DFT results

Task: estimate the DFT (r2SCAN) result for FeCoIrGa (No. 216).
Answer: total magnetic moment per atom 1.25 μ_B/atom

Q: What does r2SCAN+U give for LiVTc2O6 (P1)?
A: The total magnetic moment per atom is 0.00 μ_B/atom.

Q: What does DFT (r2SCAN) give for LuCoH$_6$ (No. 166)?
A: The total magnetic moment per atom is 0.00 μ_B/atom.

Q: What does DFT (r2SCAN) give for Na$_2$HgSn (No. 216)?
A: The total magnetic moment per atom is 0.00 μ_B/atom.

Task: estimate the DFT (r2SCAN) result for MoNiAs (P-62m).
Answer: total magnetic moment per atom 0.00 μ_B/atom

Task: estimate the r2SCAN+rVV10 result for MgAsBr$_2$ (No. 164).
Answer: total magnetic moment per atom 0.00 μ_B/atom

Task: estimate the r2SCAN0 result for RbBe$_2$F$_5$ (No. 150).
Answer: total magnetic moment per atom 0.00 μ_B/atom

Q: What does r2SCAN+U give for ScCrVO7 (P1)?
A: The total magnetic moment per atom is 0.00 μ_B/atom.